Simulation summary

1. orthorhombic Bi2Pm (space group Pnma, orthorhombic): DFT (r2SCAN) (remark: 4f moments left out) magnetization M 0.00 μB per atom
2. Sr2Zn5Ga3 (space group P-4m2): DFT (r2SCAN) crystal density 5.86 g/cc, decomposition energy (negative if stable) 45 meV per atom, cohesive energy per atom 2.30 eV per atom, N(E_F) 0.43 per eV per atom
3. NdAu2Ge2 (space group I4/mmm), (103) surface: DFT (r2SCAN) work function Φ 4.17 eV
4. CdZn11Mo12O48 (space group C2): r²SCANh mean atomic volume 11.0 Å³/atom
5. orthorhombic CdSr2O3 (space group Immm, orthorhombic): DFT (r2SCAN) ΔH_f -2.39 eV per atom
6. monoclinic Ta8ZrMgLu6O32 (space group C2, monoclinic), spin-paired calculation: r²SCANh ΔH_f -3.48 eV per atom
7. monoclinic Pt12Co4Si16H (space group Pm, monoclinic), spin-paired calculation: DFT (r2SCAN) mean atomic volume 13.8 Å³/atom
8. trigonal ZrSc5N4 (space group P-3m1, trigonal): DFT (r2SCAN) magnetization M 0.00 μB per atom
9. Al2GeTe (space group I-42d), (110) surface: the study of adsorption in HSE06 (starting from r²SCAN's structures) energy of hydrogen adsorption with the Heyd–Scuseria–Ernzerhof (HSE06) functional -0.08 eV
10. triclinic W5NbLa36O72 (space group P-1, triclinic): DFT (r2SCAN) mean atomic volume 16.0 Å³/atom
11. rhombohedral GaCu2Ba (space group R-3m, rhombohedral), (0001) surface plane: DFT-PBEsol work function Φ 1.87 eV
12. tetragonal Zr3Si2 (space group P4/mbm, tetragonal), (201) surface plane: DFT (r2SCAN) work function Φ 3.94 eV
13. tetragonal VGa2O4 (space group P4_122, tetragonal): r²SCAN+U mean atomic volume 10.4 Å³/atom
14. ZrFe3Ge2 (space group P6/mmm): DFT (r2SCAN) site magnetic moment (max.) 2.61 μB, magnetisation μ_0M 0.00 T, unsigned degree of spin polarisation at E_F 0.00 %, magnetic energy difference ΔE = E_other − E_FM (lowest-energy other order) -101 meV per magnetic atom
15. MgAl2O4 spinel (space group Fd-3m): derived from HSE06, and from the study of self-trapping (r²SCAN, with the carrier's self-interaction removed), with any spin-orbit correction calculated band gap (including any spin-orbit correction) minus the self-trapped hole level depth 5.09 eV
16. monoclinic Ti2Sc2O7 (space group C2/m, monoclinic): r²SCAN+rVV10 ΔH_f -3.61 eV per atom